* Sm2LuSi6N11 in P4bm: r2SCAN meta-GGA mean atomic volume 12 Å³ per atom
* Gd3Ni2TaO9 in P21/c: r2SCAN+U mean atomic volume 12 Å³ per atom
* SbSe2 in P-3m1: r2SCAN+rVV10 mean atomic volume 27 Å³ per atom
* FeAlTiO5 in Cmc21: r2SCAN+U mean atomic volume 11 Å³ per atom
* Ag6Mg3Ge4O12 in C2/m: r2SCAN meta-GGA mean atomic volume 12 Å³ per atom
* Rb2Sn2S3 in I213: r2SCAN+rVV10 mean atomic volume 35 Å³ per atom
* RbBa4Zr4N8F in P4/nmm: r2SCAN meta-GGA mean atomic volume 19 Å³ per atom
* Ti4Ta2O13 in C2/c: r2SCANh mean atomic volume 11 Å³ per atom